First-principles data

formula & symmetry & theory & remark & magnetic moment [μB per atom] \\
\hline
Bi$_2$Sn$_2$Te$_2$S$_3$ & P$\bar{3}$m1, #164 & HSE06+D3 & - & 0.0 \\
SrIrO3 & Cmcm & HSE06 & - & 0.0 \\
ScBi & P63/mmc & r2SCAN & - & 0.0 \\
BaHg$_5$ & P6/mmm, #191 & r2SCAN & - & 0.0 \\
ordered LuI$_{0.5}$Br$_{2.5}$ & Fdd2, #43 & r2SCAN & - & 0.0 \\
Bi$_2$NOF$_{11}$ & P1, #1 & r2SCAN+rVV10 & - & 0.0 \\
Mg$_2$Hf$_3$O$_8$ & P4$_3$32, #212 & r2SCAN0 & - & 0.0 \\
LaBi$_2$Te$_4$I & P6$_3$mc, #186 & optB86b-vdW & - & 0.0 \\
3R-molybdenum diselenide & - & r2SCAN+rVV10 & - & 0.0 \\
TiTa$_2$O$_4$N$_2$ & P4$_2$/mnm, #136 & r2SCAN & - & 0.0 \\
YScSe$_2$ & R$\bar{3}$m, #166 & PBEsol & - & 0.0 \\
NaCa$_2$Ta$_2$NbN$_6$ & C2/m, #12 & r2SCAN & - & 0.0 \\
Sr(VO)$_2$(PO$_4$)$_2$ & Fdd2, #43 & r2SCAN+U & the magnetic order is undecided & 0.1 \\
YTh3N5 & Cmcm & PBEsol & - & 0.0 \\
TaAu$_2$ & Cmcm, #63 & r2SCAN+rVV10 & - & 0.0 \\
LaAlTeO$_6$ & P$\bar{6}$c2, #188 & r2SCAN & - & 0.0 \\
NaLi$_2$Ti$_4$O$_8$ & P$\bar{4}$m2, #115 & r2SCAN & - & 0.0 \\
sodium arsenide (Na$_3$As) & P6$_3$/mmc, #194 & r2SCAN & - & 0.0 \\
Ba$_4$ZnGa$_{12}$Sn$_4$P$_6$ & I$\bar{4}$3m, #217 & r2SCAN & - & 0.0 \\
HgBe$_2$Te$_3$ & Cc, #9 & HSEsol & - & 0.0 \\
ordered Bi$_2$Te$_{2.5}$S$_{0.5}$ & R$\bar{3}$m, #166 & r2SCAN+rVV10 & - & 0.0 \\
Ca$_2$Cu$_3$O$_5$ & Cmmm, #65 & r2SCAN+U & - & 0.0 \\
BaW$_6$Br$_{11}$Cl$_3$ & R3, #146 & r2SCAN & - & 0.0 \\
SrOs2O6 & P-31m & r2SCAN & - & 0.0 \\
Rb$_3$ReO$_5$ & P$\bar{4}$2$_1$m, #113 & r2SCAN0 & - & 0.0 \\
distrontium cerate (Sr$_2$CeO$_4$) & Pnma, #62 & r2SCAN & - & 0.0 \\
TmGaAl & P$\bar{6}$m2, #187 & PBEsol & 4f moments left out & 0.0 \\
RaBaSrPbTe$_4$ & Pmma, #51 & r2SCAN+rVV10 & - & 0.0 \\
Mn$_3$Ta$_2$O$_8$ & I4$_1$/a, #88 & r2SCAN+U & - & 0.0 \\
IrZnTl$_2$ & P4$_2$/mnm, #136 & r2SCAN & - & 0.0 \\
BaHfGeO5 & C2/c & r2SCAN & - & 0.0 \\
Rb2PbCl2F2 & Pnma & r2SCAN+rVV10 & - & 0.0 \\